Ca2FeRh2 (Immm)
functional: r2SCAN
density of states at the Fermi level: 0.42 per eV per atom

Br6CaPuTl (P-31c)
functional: r2SCAN+rVV10 shifted to the HSE06 gap
n∞: 1.77
clamped-ion dielectric permittivity ε(∞): 3.15
index of refraction at 589 nm: 1.81
long-wavelength birefringence: 0.022
Δn at 589 nm: 0.023
constringence: 36

CGaV3 (Cmcm)
functional: r2SCAN
lightness (L*): 78
colour parameter a*: 0.00
b* value: 2
C* value in CIELAB color space: 2

johachidolite AlB3CaO7
functional: r2SCAN
energy separation between the two highest valence bands: 0.06 eV

Ga2HfPd4Zr (P-6m2)
functional: r2SCAN
Fermi-level density of states g(EF) in the presence of SOC: 0.58 per eV per atom

Ga2SbTe4 (P4/nnc)
functional: r2SCAN+rVV10
Sb-site Vzz: -21.5 ×10²¹ V/m²
electric field gradient asymmetry η at the antimony nucleus: 0.00
absolute value of the nuclear quadrupole coupling constant of antimony: 283 MHz
maximum antimony nuclear quadrupole resonance (NQR) frequency: 84.9 MHz
Te-site Vzz: -18.5 ×10²¹ V/m²
electric field gradient asymmetry η at the tellurium nucleus: 0.46

CaFe2O10P2 (Fddd)
functional: r2SCAN+U
avg. Bader vol. (Ca): 12.0 Å^3
avg. Bader vol. (Fe): 7.2 Å^3
avg. Bader vol. (P): 2.7 Å^3
avg. Bader vol. (O): 13.1 Å^3

Nb14VGa (P4/mmm)
functional: r2SCAN
Nb 4d electron count per atom (filled states): 4.2
barycentre of the filled part of the Nb 4d band referenced to the Fermi energy: -1.77 eV
V 3d electron count per atom (filled states): 3.8
barycentre of the filled part of the V 3d band referenced to the Fermi energy: -1.37 eV
Ga 4s electron count per atom (filled states): 1.1
barycentre of the filled part of the Ga 4s band referenced to the Fermi energy: -7.12 eV